Simulation summary

* layered hexagonal phase of Al<sub>0.67</sub>Sc<sub>0.33</sub>N containing zinc at 2.08% and titanium at 2.08% of the cation sites, constrained to stay flat, unstressed, disorder represented by a single Al<sub>30</sub>Sc<sub>16</sub>TiZnN<sub>48</sub> quasirandom cell: GGA-PBEsol (remark: not checked against measurements) lattice constant a 3.439 Å, lattice constant c 4.280 Å
* layered hexagonal (held flat) Zn<sub>0.67</sub>Mg<sub>0.33</sub>O with S on 8.33% of the anion sites, unstressed, disorder represented by a single Zn<sub>32</sub>Mg<sub>16</sub>O<sub>44</sub>S<sub>4</sub> quasirandom cell: r²SCAN+rVV10 (remark: not checked against measurements) lattice constant a 3.474 Å, lattice constant c 4.490 Å
* 12-formula-unit rutile TiO<sub>2</sub> cell containing 3 B in place of Ti and 1 more in interstitial positions, most stable ordering identified (P1), optimized at zero stress, undistorted rutile axes labeled so that a ≤ b: DFT-LDA (remark: not checked against measurements; the rutile cell is partly reconstructed; the rutile cell can't hold a distortion that may lower it) lattice constant a 4.535 Å, lattice constant b 4.670 Å, lattice constant c 2.826 Å, volume per formula unit 29.93 Å³, largest deviation of a cell angle from 90° 0.5 degrees
* wurtzite AlN alloyed with Ga and Gd at 4.17% and 4.17% of the cation sites, respectively, unstressed, disorder represented by a single Al<sub>44</sub>Ga<sub>2</sub>Gd<sub>2</sub>N<sub>48</sub> quasirandom cell: r²SCAN+rVV10 (remark: not checked against measurements) lattice constant a 3.138 Å, lattice constant c 5.019 Å
* sphalerite-structure BeO:Zn (8.33 at.% of cations), unstressed, disorder represented by a single Be<sub>44</sub>Zn<sub>4</sub>O<sub>48</sub> quasirandom cell: DFT-LDA (remark: not checked against measurements) lattice constant a 3.823 Å
* InN [P63mc], wurtzite structure: r²SCAN lattice constant a 3.547 Å, lattice constant c 5.722 Å
* h-BN-like Al<sub>0.67</sub>Sc<sub>0.33</sub>N with 16.7% Y substitution on the cation sublattice, layers constrained to be planar, on a wurtzite-phase (0001) template at +2% epitaxial strain, single quasirandom Al<sub>24</sub>Sc<sub>16</sub>Y<sub>8</sub>N<sub>48</sub> supercell: r²SCAN+rVV10 (remark: not checked against measurements) lattice constant a 3.472 Å, lattice constant c 4.554 Å
* 16-formula-unit anatase TiO<sub>2</sub> cell containing 1 substitutional In_Ti and 1 interstitial Li_i, minimum-energy arrangement among those tried, cell and ions relaxed to zero stress, Pmm2, a ≤ b along the undistorted anatase axes: DFT-LDA (remark: not checked against measurements; functionals give different space groups) lattice constant a 3.764 Å, lattice constant b 3.781 Å, lattice constant c 9.518 Å, volume per formula unit 33.87 Å³
* layered hexagonal phase of AlN containing calcium at 8.33% and hafnium at 8.33% of the cation sites, constrained to stay flat, on a wurtzite-phase (0001) template at +2% epitaxial strain, single quasirandom Al<sub>40</sub>Ca<sub>4</sub>Hf<sub>4</sub>N<sub>48</sub> supercell: r²SCAN (remark: not checked against measurements) lattice constant a 3.271 Å, lattice constant c 4.450 Å
* magnesium and tin co-doped zinc blende GaN, 12.5 at.% Mg and 12.5 at.% Sn on the cation sublattice, unstressed, disorder represented by a single Ga<sub>36</sub>Mg<sub>6</sub>Sn<sub>6</sub>N<sub>48</sub> quasirandom cell: r²SCAN (remark: not checked against measurements) lattice constant a 4.578 Å
* wurtzite AlN alloyed with In and Gd at 8.33% and 8.33% of the cation sites, respectively, unstressed, disorder represented by a single Al<sub>40</sub>In<sub>4</sub>Gd<sub>4</sub>N<sub>48</sub> quasirandom cell: DFT-LDA (remark: not checked against measurements) lattice constant a 3.180 Å, lattice constant c 5.070 Å
* 8-formula-unit BaTiO<sub>3</sub> perovskite supercell with 1 Cd substituted for Ba, stress-free, space group Amm2, pseudocubic axes a ≤ b ≤ c: DFT-LDA (remark: not checked against measurements; functionals give different space groups; one mode may be slightly unstable) lattice constant a 3.900 Å, lattice constant b 3.956 Å, lattice constant c 3.956 Å, volume per formula unit 61.02 Å³, mean bond angle at the anions that join octahedra 172.4 degrees, largest deviation of a cell angle from 90° 0.4 degrees
* Ca-doped wurtzite ZnS with Ca on 8.33% of cation sites, unstressed, disorder represented by a single Zn<sub>44</sub>Ca<sub>4</sub>S<sub>48</sub> quasirandom cell: HSE (remark: not checked against measurements) lattice constant a 3.895 Å, lattice constant c 6.316 Å
* trigonal HfS<sub>2</sub> [P-3m1, No. 164], 1T phase: rev-vdW-DF2 lattice constant a 3.619 Å, lattice constant c 5.846 Å
* Mg/Sn co-doped rocksalt AlN with 25% Mg and 25% Sn on the cation sites, unstressed, disorder represented by a single Al<sub>24</sub>Mg<sub>12</sub>Sn<sub>12</sub>N<sub>48</sub> quasirandom cell: r²SCAN+rVV10 (remark: not checked against measurements) lattice constant a 4.264 Å
* layered hexagonal phase of AlN containing zinc at 8.33% and titanium at 8.33% of the cation sites, constrained to stay flat, on a wurtzite-phase (0001) template at +3% epitaxial strain, single quasirandom Al<sub>40</sub>Zn<sub>4</sub>Ti<sub>4</sub>N<sub>48</sub> supercell: DFT-LDA (remark: not checked against measurements) lattice constant a 3.213 Å, lattice constant c 4.271 Å
* layered hexagonal (held flat) Zn0.67Mg0.33O with uncompensated vacancies on 4.17% of the O sites, unstressed, disorder represented by a single Zn<sub>32</sub>Mg<sub>16</sub>O<sub>46</sub> quasirandom cell: r²SCAN (remark: not checked against measurements) lattice constant a 3.424 Å, lattice constant c 4.358 Å
* polar orthorhombic (Pca21) HfO2 with Y on 3.12% of the cation sites and P on 3.12% of the cation sites, stress-free, one quasi-random Hf30YPO64 cell: r²SCAN+rVV10 (remark: not checked against measurements) lattice constant a 5.245 Å, lattice constant b 5.026 Å, lattice constant c 5.065 Å
* Hf<sub>0.5</sub>Zr<sub>0.5</sub>O<sub>2</sub> (Pca2₁) doped with Ti at 12.5% of the cation sublattice, (001)-oriented film at -2% biaxial strain, single Hf<sub>14</sub>Zr<sub>14</sub>Ti<sub>4</sub>O<sub>64</sub> special quasirandom structure: r²SCAN+rVV10 (remark: not checked against measurements) lattice constant a 5.131 Å, lattice constant b 4.896 Å, lattice constant c 5.096 Å
* zb-ZnO:Si with Si on 2.08% of cation sites and compensating cation vacancies on 2.08%, unstressed, disorder represented by a single Zn<sub>46</sub>SiO<sub>48</sub> quasirandom cell: GGA-PBEsol (remark: not checked against measurements) lattice constant a 4.542 Å
* Ca/Hf co-doped rocksalt Al<sub>0.75</sub>Sc<sub>0.25</sub>N with 4.17% Ca and 4.17% Hf on the cation sites, unstressed, disorder represented by a single Al<sub>32</sub>Sc<sub>12</sub>Hf<sub>2</sub>Ca<sub>2</sub>N<sub>48</sub> quasirandom cell: GGA-PBEsol (remark: not checked against measurements) lattice constant a 4.232 Å
* rock salt GaN with P on 2.08% of the anion sites, σ = 0, Ga<sub>48</sub>PN<sub>47</sub> supercell: DFT-LDA (remark: not checked against measurements) lattice constant a 4.206 Å
* zinc blende Zn0.67Mg0.33O with Sc on 12.5% of the cation sites and compensating vacancies on 6.25% of the cation sites, stress-free, one quasi-random Zn23Mg16Sc6O48 cell: r²SCAN (remark: not checked against measurements) lattice constant a 4.575 Å
* cubic zinc blende Zn<sub>0.67</sub>Mg<sub>0.33</sub>O with S replacing 2.08% of the anions, unstressed, disorder represented by a single Zn<sub>32</sub>Mg<sub>16</sub>O<sub>47</sub>S quasirandom cell: r²SCAN (remark: not checked against measurements) lattice constant a 4.570 Å